DFT results

4H-SiC, Mg-C pair (Mg_Si–C_Si), 4H polytype, charge 0, spin 1, on the hexagonal site of Si and the quasi-cubic site of Si, about C1 symmetry, nucleus: C with 3 Si at 1.85 Å and 1 Mg at 2.17 Å, 3.15 Å from the atom with the most spin; HSE06 (remark: the ground state is unsure); principal ¹³C hyperfine coupling constant of smallest magnitude -0.51 MHz; middle principal component of the carbon-13 HFC tensor (ordered by magnitude) -1.30 MHz; largest-magnitude principal value of the ¹³C hyperfine tensor 65.6 MHz; core polarisation term of the ¹³C isotropic HFCC -25.9 MHz
cubic diamond (C), Cd at a substitutional site (Cd_C), charge -1, spin 1/2, about C3v symmetry, nucleus: C with 3 C at 1.48 to 1.50 Å and 1 Cd at 1.90 Å, 3.09 Å from the atom with the most spin, mean of 3 alike; HSE06; principal ¹³C hyperfine coupling constant of smallest magnitude -1.85 MHz; middle principal component of the carbon-13 HFC tensor (ordered by magnitude) -2.40 MHz; largest-magnitude principal value of the ¹³C hyperfine tensor 17.5 MHz; core polarisation term of the ¹³C isotropic HFCC -7.34 MHz